(101)-oriented alpha-cristobalite SiO$_{2}$ with 4.9 Q3 Si-OH surface sites per nm², band of the Si-O stretch of OH bonded to Hf and Si (one mode per cell) at the reacting site before the step O-HfBr3* + H2S → O-HfBr2(SH)* + HBr (earlier: HfBr4 binds at O-H and loses Br as HBr), slab model with a cell area of 1.6 nm² | rev-vdW-DF2 (remark: not checked against measurements; less sure, as it couples to atoms that were held) | IR band intensity per simulation cell (electric field along the surface normal) 51 km/mol
β-Si$_{3}$N$_{4}$(0001) with surface densities of 6.0 nm⁻² for NH$_{2}$ and 6.0 nm⁻² for NH, band of the twist of CH2 bonded to C and N (mixed with the rock of CH3 bonded to C; one mode per cell) at the reacting site after the step N-Hf(NH2)(NEtMe)2* + NH3 → N-Hf(NH2)2(NEtMe)* + HNEtMe (earlier: Hf(NEtMe)4 binds at N-H and loses NEtMe as HNEtMe, then NH3 replaces the grafted group's NEtMe with NH2, releasing HNEtMe), slab model with a cell area of 1.5 nm² | PBEsol (remark: not checked against measurements; the product may have lower forms; rough, from few k-points) | IR intensity per cell summed over both in-plane directions 3.0 km/mol
a-InGaZnO$_{4}$ (6.9 OH/nm²), band of the rock of CH3 bonded to C (the 2nd highest in wavenumber of 4 such; one mode per cell) at the reacting site before the step O-AlMe(OiPr)* + H2O → O-Al(OH)(OiPr)* + CH4 (earlier: AlMe2(OiPr) monomer binds at O-H and loses Me as CH4), slab model with a cell area of 1.2 nm² | r2SCAN+rVV10 (remark: not checked against measurements; one small patch, and a learned potential made the glass) | IR band intensity per simulation cell (electric field along the surface normal) 19 km/mol
otherwise H-covered Si(001)-2×1, band of the Si-Cl stretch of Cl bonded to Si (one mode per cell) at the reacting site after the step BCl3(g) → BCl2* + Cl* (at the two atoms of one dimer (bare Si and bare Si)), 2.4 nm² cell | PBEsol (remark: not checked against measurements; the product may have lower forms; rough, from few k-points) | IR intensity per cell summed over both in-plane directions 17 km/mol
Ru(0001)-(2×2)-O (hcp hollow, 1/4 ML), band of the umbrella of CH3 bonded to O (one mode per cell) at the reacting site after the step MeOH → OMe* + H* (MeOH dissociates at a bond to H), slab model with a cell area of 1.0 nm² | r2SCAN+rVV10 (remark: not checked against measurements; the product may have lower forms) | IR band intensity per simulation cell (electric field along the surface normal) 0.3 km/mol
bare Co(0001), band of the bend of CH bonded to two C and two Co (mixed with the bend of NH bonded to C and two Co; bend of CH bonded to two C; the higher in wavenumber of 2 such; one mode per cell) at the reacting site after the step aniline → NHPh* + H* (aniline dissociates at a bond to H), 0.8 nm² cell | PBEsol (remark: not checked against measurements; the product may have lower forms) | IR band intensity per simulation cell (electric field along the surface normal) 0.1 km/mol
surface-hydroxylated α-Al$_{2}$O$_{3}$(0001) with bridge-bonded OH at an areal density of 15.3 nm⁻², band of the antisymmetric Si-C stretch of CH3 bonded to Si (one mode per cell) at the reacting site after the step O-H* + O-SiMe2(NMe2)* → (O)2SiMe2* + HNMe2 (earlier: SiMe2(NMe2)2 binds at O-H and loses NMe2 as HNMe2), slab model with a cell area of 1.4 nm² | PBEsol (remark: not checked against measurements; the product may have lower forms; rough, from few k-points) | IR intensity per cell summed over both in-plane directions 110 km/mol